Compound  Space group  System  Functional  Remark  Result
ferroelectric orthorhombic HfO2  -  W_Hf  r2SCAN  -  distance from the W atom to its nearest neighbour, O (charge 0) 2.05 Å; displacement of the W atom from the lattice site (charge 0) 0.05 Å; distance from the W atom to its nearest neighbour, O (charge -1) 2.09 Å; displacement of the W atom from the lattice site (charge -1) 0.30 Å; distance from the W atom to its nearest neighbour, O (charge -2) 2.09 Å; displacement of the W atom from the lattice site (charge -2) 0.53 Å
cubic TiSrO3  Pm-3m  W_i  DD-RSH-CAM  -  distance from the W atom to its nearest neighbour, O (charge +6) 1.76 Å; distance from the W atom to its nearest neighbour, O (charge +5) 1.86 Å; distance from the W atom to its nearest neighbour, O (charge +4) 1.90 Å; distance from the W atom to its nearest neighbour, O (charge +3) 1.86 Å; distance from the W atom to its nearest neighbour, O (charge +1) 2.07 Å; distance from the W atom to its nearest neighbour, O (charge 0) 2.08 Å
rutile TiO2  -  W_i  r2SCAN  the guest may have taken a host atom's site; this charge state isn't settled  distance from the W atom to its nearest neighbour, O (charge +6) 1.80 Å; distance from the W atom to its nearest neighbour, O (charge +4) 1.84 Å
B-Ta2O5  C2/c  W_Ta  HSE06  -  distance from the W atom to its nearest neighbour, O (charge -2) 1.96 Å; displacement of the W atom from the lattice site (charge -2) 0.13 Å; distance from the W atom to its nearest neighbour, O (charge -3) 1.98 Å; displacement of the W atom from the lattice site (charge -3) 0.30 Å
rhombohedral YOF  R-3m  W_i  DD-RSH-CAM  this charge state isn't settled  distance from the W atom to its nearest neighbour, O (charge +6) 1.89 Å; distance from the W atom to its nearest neighbour, O (charge +5) 1.88 Å; distance from the W atom to its nearest neighbour, O (charge +4) 2.03 Å; distance from the W atom to its nearest neighbour, O (charge +3) 2.17 Å; distance from the W atom to its nearest neighbour, O (charge +2) 2.22 Å; distance from the W atom to its nearest neighbour, O (charge +1) 2.22 Å
ordered Hf0.5Zr0.5O2  Cmmm  W_i  HSE06  -  distance from the W atom to its nearest neighbour, O (charge +6) 1.87 Å; distance from the W atom to its nearest neighbour, O (charge +5) 1.90 Å; distance from the W atom to its nearest neighbour, O (charge +4) 2.01 Å; distance from the W atom to its nearest neighbour, O (charge +3) 2.05 Å; distance from the W atom to its nearest neighbour, O (charge +2) 2.07 Å; distance from the W atom to its nearest neighbour, O (charge +1) 2.14 Å
ZrSiO4  I41/amd  W_i  DD-RSH-CAM  -  distance from the W atom to its nearest neighbour, O (charge -1) 2.12 Å; distance from the W atom to its nearest neighbour, O (charge -2) 2.12 Å; distance from the W atom to its nearest neighbour, O (charge -4) 2.14 Å
alpha-Al2O3  -  W_Al  HSE06  this charge state isn't settled  distance from the W atom to its nearest neighbour, O (charge -4) 2.08 Å; displacement of the W atom from the lattice site (charge -4) 0.34 Å